DFT results

PW91 predicts that AuAsO2 (R-3m) has a volume of 15.0 Å³/atom.
GGA-PBEsol predicts that CsGeI2Br (Pmmm) (+2% [100] uniaxial strain, lateral dimensions fixed) has a hole mass (harmonic mean over directions) of 0.309 m_e, an energy relative to the unstrained cell of 1.388 meV/atom and a uniaxial stress, positive in tension of 0.601 GPa.
optB88-vdW predicts that cadmium chloride (CdCl2) (R-3m) (shear strain of +4.5% between the [1-100] and [0001] directions) has an energy relative to the unstrained cell of 1.067 meV/atom and a shear stress of 0.277 GPa.
SevenNet-0 (machine-learned potential) predicts that KLiTaNbO6 (R3) has a formation energy of -2.56 eV/atom.
r2SCAN0 gives KNaI2 (R-3m) (-1.5% biaxial strain in the (0001) plane) a calculated band gap of 5.93 eV.
r²SCAN predicts that GaAl2N3 (C222) (at 2.5 GPa) has a lattice constant a of 4.398 Å, a lattice constant b of 13.19 Å, a lattice constant c of 4.391 Å, a density of 4.321 g/cm³, a mean distance to the nearest neighbour of 1.892 Å and a shortest distance from Ga to its first shell of neighbours of 1.943 Å.
GGA-PBEsol predicts that In3GaSb2P2 (Cmm2) has a lattice constant a of 8.558 Å, a lattice constant b of 8.643 Å, a lattice constant c of 6.113 Å, a density of 5.286 g/cm³, a mean distance to the nearest neighbour of 2.543 Å and a shortest distance from Ga to its first shell of neighbours of 2.433 Å.
GGA-PBEsol predicts that chromium nitride (CrN) (I4/mmm) (-3% (001) biaxial strain) has a strain normal to the (001) plane of 1.039 %.
HSEsol predicts that Ge2ZrHfO6 (P4/mmm) has a calculated band gap of 2.41 eV.
GGA-PBE gives Ba2S3 (I41md) a formation energy of -1.62 eV/atom.
GGA-PBEsol gives Ti2PdZn (P4/mmm) (-1% (001) biaxial strain) a strain normal to the (001) plane of 1.605 %.
MACE-MPA-0 (machine-learned potential) predicts that Hg6SeTe5 (P3m1) has a formation energy of -0.19 eV/atom.